DFT results

formula, symmetry, system, theory, remark, result
Se2 Si1, "I4/mcm, no. 140", vacant selenium site, DD-RSH-CAM, -, transition level ε(-/0) measured from the VBM 3.03 eV; transition level ε(-/0) measured down from the CBM 0.26 eV
monoclinic HfO2, -, defect pair of hafnium-site strontium and hafnium-site calcium, r2SCAN, the host may rearrange around Ca_Hf–Sr_Hf(-1); the host may rearrange around Ca_Hf–Sr_Hf(-2), transition level ε(2-/-) measured from the VBM 0.36 eV
Zn2SiO4, I-42d, N on O's site, HSE06, -, transition level ε(0/+) measured from the VBM 0.57 eV; transition level ε(0/+) measured down from the CBM 4.17 eV; transition level ε(-/0) measured from the VBM 2.98 eV; transition level ε(-/0) measured down from the CBM 1.76 eV
Ag1 Sc1 Se2, "P-3m1, no. 164", selenium-site nitrogen, HSE06, -, transition level ε(-/0) measured from the VBM 0.01 eV; transition level ε(-/0) measured down from the CBM 1.51 eV